First-principles data

[r²SCAN] tetragonal MgV4Rh5 [No. 123]: atomic volume = 13.9 A^3/atom
[r2SCAN+U+rVV10] monoclinic V3SeBr7 [No. 8]: atomic volume = 26.0 A^3/atom
[r²SCAN] tetragonal CaMg2Cu4 [No. 140]: atomic volume = 17.2 A^3/atom
[r²SCAN] orthorhombic Sr2Ni5Zn5 [No. 47]: atomic volume = 15.8 A^3/atom
[r²SCAN] orthorhombic La2YbNiPt2Pb3 [No. 38]: atomic volume = 23.6 A^3/atom
[r²SCAN] Sr3Au4 [R-3]: atomic volume = 26.9 A^3/atom
[r2SCAN+rVV10] orthorhombic LiPbBrCl2 [No. 63]: atomic volume = 25.6 A^3/atom
[r²SCAN] orthorhombic V6FeGa [No. 38]: atomic volume = 13.1 A^3/atom